Task: estimate the DFT-LDA result for magnesium-doped wurtzite ZnS (4.17% of cation sites) (stress-free, one quasi-random Zn46Mg2S48 cell, single domain) (remark: not checked against measurements).
Answer: C11 134 GPa, C12 65 GPa, C13 51 GPa, C33 159 GPa and C44 30 GPa